| formula | symmetry | functional | formation energy [eV/atom] |
|---|---|---|---|
| Sc₃ZrMo₄C₈ | No. 164 | PBEsol | -0.49 |
| Li5TiN3 | I-4m2 | r2SCAN | -0.81 |